When tetrakis(dimethylamido)hafnium adsorbed on a full inhibitor layer of butylphosphonic acid (bound by BuPO3H2 + OH* → PC4H10O3* + H2O; 3.4 per nm²), less one molecule per cell, on amorphous SiO2 with 4.1 OH per nm² (1.45 nm² cell) is calculated with ωB97M-V//r2SCAN+rVV10 (remark: not checked against measurements; one patch of a glass that a learned potential made; the slab has a lower form), the non-dissociative adsorption energy (negative if bound) is -1.54 eV.